Computed values

When tetragonal Ni<sub>2</sub>WSe<sub>4</sub> (space group No. 121) (at 600 kelvin) is calculated with r2SCAN+rVV10, the a-axis κ<sub>ph</sub> within one 100 nm crystallite is 1.8 W/(m K), the lattice thermal conductivity along the b axis within a single 100 nm grain is 1.8 W/(m K) and the lattice thermal conductivity along the c axis within a single 100 nm grain is 0.34 W/(m K).
When alphaII-vanadyl phosphate (at 300 kelvin) is calculated with r2SCAN+rVV10, the a-axis κ<sub>ph</sub> within one 100 nm crystallite is 9.0 W/(m K), the lattice thermal conductivity along the b axis within a single 100 nm grain is 9.0 W/(m K) and the lattice thermal conductivity along the c axis within a single 100 nm grain is 2.5 W/(m K).
We ran r2SCAN meta-GGA on double perovskite Sr<sub>2</sub>NdSbO<sub>6</sub> (at 300 kelvin) and found that its a-axis κ<sub>ph</sub> within one 100 nm crystallite is 2.0 W/(m K), its lattice thermal conductivity along the b axis within a single 100 nm grain is 2.0 W/(m K) and its lattice thermal conductivity along the c axis within a single 100 nm grain is 1.9 W/(m K).
When monoclinic RbGdW<sub>2</sub>O<sub>8</sub> (space group No. 15) (at 300 kelvin) is calculated with r2SCAN meta-GGA, the a-axis κ<sub>ph</sub> within one 100 nm crystallite is 2.2 W/(m K), the lattice thermal conductivity along the b axis within a single 100 nm grain is 1.8 W/(m K) and the lattice thermal conductivity along the c axis within a single 100 nm grain is 2.9 W/(m K).
We ran r2SCAN meta-GGA on tetragonal Sr<sub>3</sub>PbF<sub>8</sub> (space group No. 139) (at 300 kelvin) and found that its a-axis κ<sub>ph</sub> within one 100 nm crystallite is 2.4 W/(m K), its lattice thermal conductivity along the b axis within a single 100 nm grain is 2.4 W/(m K) and its lattice thermal conductivity along the c axis within a single 100 nm grain is 2.2 W/(m K).
We ran r2SCAN meta-GGA on ZnIrTaO6 (space group P42nm) (at 600 K) and found that its a-axis κ<sub>ph</sub> within one 100 nm crystallite is 2.5 W/(m K), its lattice thermal conductivity along the b axis within a single 100 nm grain is 2.5 W/(m K) and its lattice thermal conductivity along the c axis within a single 100 nm grain is 2.2 W/(m K).
We ran r2SCAN+rVV10 on Ag2MgSnTe4 (space group I-42m) (at 300 K) and found that its a-axis κ<sub>ph</sub> within one 100 nm crystallite is 0.79 W/(m K), its lattice thermal conductivity along the b axis within a single 100 nm grain is 0.79 W/(m K) and its lattice thermal conductivity along the c axis within a single 100 nm grain is 0.56 W/(m K).
We ran r2SCAN+U on orthorhombic MnGa<sub>2</sub>TeO<sub>8</sub> (space group No. 65) (at 300 kelvin) and found that its a-axis κ<sub>ph</sub> within one 100 nm crystallite is 15 W/(m K), its lattice thermal conductivity along the b axis within a single 100 nm grain is 7.5 W/(m K) and its lattice thermal conductivity along the c axis within a single 100 nm grain is 17 W/(m K).
When Ce3AgSiS7 (space group P63) (at 600 K) is calculated with r2SCAN meta-GGA, the a-axis κ<sub>ph</sub> within one 100 nm crystallite is 0.68 W/(m K), the lattice thermal conductivity along the b axis within a single 100 nm grain is 0.68 W/(m K) and the lattice thermal conductivity along the c axis within a single 100 nm grain is 1.4 W/(m K).
We ran r2SCAN+U on rhombohedral Sr<sub>3</sub>YFeO<sub>6</sub> (space group No. 167) (at 600 kelvin) and found that its a-axis κ<sub>ph</sub> within one 100 nm crystallite is 1.9 W/(m K), its lattice thermal conductivity along the b axis within a single 100 nm grain is 1.9 W/(m K) and its lattice thermal conductivity along the c axis within a single 100 nm grain is 3.6 W/(m K).
We ran r2SCAN meta-GGA on SrBe3O4 (space group P-62c) (at 300 K) and found that its a-axis κ<sub>ph</sub> within one 100 nm crystallite is 7.7 W/(m K), its lattice thermal conductivity along the b axis within a single 100 nm grain is 7.7 W/(m K) and its lattice thermal conductivity along the c axis within a single 100 nm grain is 7.2 W/(m K).
We ran r2SCAN+rVV10 on hexagonal In<sub>4</sub>Se<sub>3</sub>S (space group No. 186) (at 300 kelvin) and found that its a-axis κ<sub>ph</sub> within one 100 nm crystallite is 6.1 W/(m K), its lattice thermal conductivity along the b axis within a single 100 nm grain is 6.1 W/(m K) and its lattice thermal conductivity along the c axis within a single 100 nm grain is 0.38 W/(m K).
When orthorhombic Ag<sub>2</sub>MnSiSe<sub>4</sub> (space group No. 31) (at 300 kelvin) is calculated with r2SCAN+rVV10, the a-axis κ<sub>ph</sub> within one 100 nm crystallite is 0.49 W/(m K), the lattice thermal conductivity along the b axis within a single 100 nm grain is 0.34 W/(m K) and the lattice thermal conductivity along the c axis within a single 100 nm grain is 0.43 W/(m K).
We ran r2SCAN meta-GGA on orthorhombic zinc diselenite (space group No. 60) (at 600 kelvin) and found that its a-axis κ<sub>ph</sub> within one 100 nm crystallite is 1.3 W/(m K), its lattice thermal conductivity along the b axis within a single 100 nm grain is 1.1 W/(m K) and its lattice thermal conductivity along the c axis within a single 100 nm grain is 1.2 W/(m K).
We ran r2SCAN meta-GGA on monoclinic Na<sub>2</sub>Dy<sub>2</sub>B<sub>2</sub>TeO<sub>10</sub> (space group No. 14) (at 300 kelvin) and found that its a-axis κ<sub>ph</sub> within one 100 nm crystallite is 1.9 W/(m K), its lattice thermal conductivity along the b axis within a single 100 nm grain is 2.3 W/(m K) and its lattice thermal conductivity along the c axis within a single 100 nm grain is 2.9 W/(m K).
When M'-erbium tantalate (at 600 kelvin) is calculated with r2SCAN meta-GGA, the a-axis κ<sub>ph</sub> within one 100 nm crystallite is 3.2 W/(m K), the lattice thermal conductivity along the b axis within a single 100 nm grain is 2.2 W/(m K) and the lattice thermal conductivity along the c axis within a single 100 nm grain is 3.2 W/(m K).